Calculated properties

Q: What does r²SCAN give for Hg2(HF2)F4 (space group C2/m)?
A: The R(450 nm) is 10 %, the R(550 nm) is 23 %, the R(633 nm) is 33 % and the R(650 nm) is 33 %.

Task: estimate the r²SCAN result for Pt2EuSi2 (space group I4/mmm).
Answer: R(450 nm) 35 %, R(550 nm) 51 %, R(633 nm) 64 % and R(650 nm) 64 %

Q: What does r²SCAN give for BaMg2Ge2 (space group P4/nmm)?
A: The R(450 nm) is 49 %, the R(550 nm) is 39 %, the R(633 nm) is 34 % and the R(650 nm) is 34 %.

Task: estimate the r²SCAN result for Sn2Al3IrY3 (space group P-62m).
Answer: R(450 nm) 49 %, R(550 nm) 49 %, R(633 nm) 48 % and R(650 nm) 49 %

Q: What does r2SCAN+rVV10 give for Zn2EuSb2 (space group P-3m1)?
A: The R(450 nm) is 45 %, the R(550 nm) is 44 %, the R(633 nm) is 43 % and the R(650 nm) is 43 %.

Task: estimate the r²SCAN result for SnGa3Ag4Ca2 (space group P-4m2).
Answer: R(450 nm) 52 %, R(550 nm) 71 %, R(633 nm) 74 % and R(650 nm) 74 %

Q: What does r²SCAN give for La2Mg16Al (space group R3m)?
A: The R(450 nm) is 70 %, the R(550 nm) is 72 %, the R(633 nm) is 76 % and the R(650 nm) is 76 %.

Task: estimate the r²SCAN result for ScMgAgIn (space group F-43m).
Answer: R(450 nm) 45 %, R(550 nm) 42 %, R(633 nm) 49 % and R(650 nm) 50 %

Task: estimate the r²SCAN result for W2V3Ti (space group P-3m1).
Answer: R(450 nm) 57 %, R(550 nm) 61 %, R(633 nm) 60 % and R(650 nm) 61 %

Q: What does r²SCAN give for Zn4PdLa5 (space group P4/mmm)?
A: The R(450 nm) is 59 %, the R(550 nm) is 58 %, the R(633 nm) is 57 % and the R(650 nm) is 57 %.

Q: What does r²SCAN give for Fe2PaB6 (space group Immm)?
A: The R(450 nm) is 45 %, the R(550 nm) is 56 %, the R(633 nm) is 56 % and the R(650 nm) is 55 %.

Q: What does r²SCAN give for Au2HfMg (space group P4/mmm)?
A: The R(450 nm) is 45 %, the R(550 nm) is 55 %, the R(633 nm) is 64 % and the R(650 nm) is 65 %.

Task: estimate the r²SCAN result for Cu7Mg6 (space group R-3m).
Answer: R(450 nm) 71 %, R(550 nm) 80 %, R(633 nm) 80 % and R(650 nm) 80 %

Q: What does r²SCAN give for Ga6IrRu5 (space group Immm)?
A: The R(450 nm) is 44 %, the R(550 nm) is 34 %, the R(633 nm) is 25 % and the R(650 nm) is 27 %.

Task: estimate the r²SCAN result for In2Ag3MgY3 (space group Amm2).
Answer: R(450 nm) 50 %, R(550 nm) 53 %, R(633 nm) 58 % and R(650 nm) 58 %

Task: estimate the r2SCAN+rVV10 result for La5AsS5 (space group C2/m).
Answer: R(450 nm) 21 %, R(550 nm) 18 %, R(633 nm) 12 % and R(650 nm) 11 %

Task: estimate the r²SCAN result for Y2PtSn4 (space group Amm2).
Answer: R(450 nm) 54 %, R(550 nm) 55 %, R(633 nm) 57 % and R(650 nm) 57 %

Q: What does r²SCAN give for Au3Ag2Mg2 (space group C2/m)?
A: The R(450 nm) is 64 %, the R(550 nm) is 77 %, the R(633 nm) is 84 % and the R(650 nm) is 85 %.

Task: estimate the r²SCAN result for Y2Ir2Sn (space group Immm).
Answer: R(450 nm) 43 %, R(550 nm) 41 %, R(633 nm) 45 % and R(650 nm) 46 %

Task: estimate the r²SCAN result for TaLaB4 (space group P6/mmm).
Answer: R(450 nm) 56 %, R(550 nm) 53 %, R(633 nm) 54 % and R(650 nm) 55 %

Task: estimate the r2SCAN+rVV10 result for Bi3Pt2 (space group R-3c).
Answer: R(450 nm) 59 %, R(550 nm) 62 %, R(633 nm) 66 % and R(650 nm) 67 %

Task: estimate the r²SCAN result for half-Heusler AuMnSb.
Answer: R(450 nm) 50 %, R(550 nm) 48 %, R(633 nm) 47 % and R(650 nm) 47 %

Task: estimate the r²SCAN result for Pd7Bi2SbAs2 (space group I4/mmm).
Answer: R(450 nm) 64 %, R(550 nm) 66 %, R(633 nm) 68 % and R(650 nm) 67 %

Q: What does r²SCAN give for ZnCu4Ti (space group Pmmm)?
A: The R(450 nm) is 49 %, the R(550 nm) is 60 %, the R(633 nm) is 64 % and the R(650 nm) is 65 %.

Task: estimate the r²SCAN result for Al2Sc5 (space group R-3m).
Answer: R(450 nm) 52 %, R(550 nm) 55 %, R(633 nm) 55 % and R(650 nm) 53 %

Q: What does r²SCAN give for GaNbZr2 (space group P4/mmm)?
A: The R(450 nm) is 56 %, the R(550 nm) is 57 %, the R(633 nm) is 58 % and the R(650 nm) is 58 %.

Q: What does r²SCAN give for ordered CaCu2As0.5P1.5 (space group P-4m2)?
A: The R(450 nm) is 38 %, the R(550 nm) is 31 %, the R(633 nm) is 37 % and the R(650 nm) is 41 %.

Task: estimate the r²SCAN result for Rh5PtSe8 (space group F-43m).
Answer: R(450 nm) 45 %, R(550 nm) 48 %, R(633 nm) 48 % and R(650 nm) 47 %

Task: estimate the r²SCAN result for SnNi3Ca2 (space group R-3m).
Answer: R(450 nm) 38 %, R(550 nm) 51 %, R(633 nm) 59 % and R(650 nm) 60 %

Q: What does r2SCAN+rVV10 give for SmTe2 (space group P4/nmm)?
A: The R(450 nm) is 37 %, the R(550 nm) is 26 %, the R(633 nm) is 28 % and the R(650 nm) is 29 %.

Q: What does r²SCAN give for AlGa4Ba2Ge3 (space group P-4m2)?
A: The R(450 nm) is 61 %, the R(550 nm) is 58 %, the R(633 nm) is 56 % and the R(650 nm) is 56 %.

Task: estimate the r²SCAN result for VMgB3 (space group Cmcm).
Answer: R(450 nm) 47 %, R(550 nm) 48 %, R(633 nm) 55 % and R(650 nm) 57 %